First-principles data

At the GW (G0W0 from r2SCAN) level, beta-Ba2TiO4 shows a calculated electronic band gap of 6.4 eV.

According to r2SCAN+rVV10, Au3InTiTe4 (space group P-43m) has a calculated electronic band gap of 1.2 eV.